formula  system  theory  remark  O 1s core-electron binding energy shift (ΔCEBE), zeroed at the interior average of the amorphous SiO2 film without the defect [eV]
layer of SiO2 on top of Si3N4  O atom (bonded to 1 Si at 1.66 Å and 1 As at 1.80 Å with an angle of 115°; bonded to the added As; 1.0 Å into the amorphous Si3N4 from the interface) at a Si dangling bond (backed by two N and one O) with As in place of the Si (charge 0; 0.4 Å into the amorphous Si3N4 from the interface) in a stack  HSE06 ΔSCF  atoms' shifts narrowly missed their lab check; one small model of the interface; includes this model's interface dipole  -1.19